First-principles data

Compound & Space group & Case & Functional & Result \\
\hline
ZrHfGe & No. 129 & - & r2SCAN+SOC & D(E) averaged from about 0.2 eV below to about 0.2 eV above EF 0.615 states/eV per atom \\
ordered Sn0.5Ge0.5O & No. 99 & - & LDA & mean atomic volume 14.8 Å³ per atom \\
ZnSc3C & No. 176 & - & r2SCAN & crystallographic density Dx 3.833 g cm⁻³; mean nearest-neighbour distance 2.347 Å; cell length a 6.282 Å; c lattice constant 5.381 Å; average of the 6 shortest interatomic distances from the C site 2.222 Å \\
La4Au3Zn & P4/mmm & at 8 GPa & PBEsol & D(E) averaged from about 0.2 eV below to about 0.2 eV above EF 0.849 states/eV per atom \\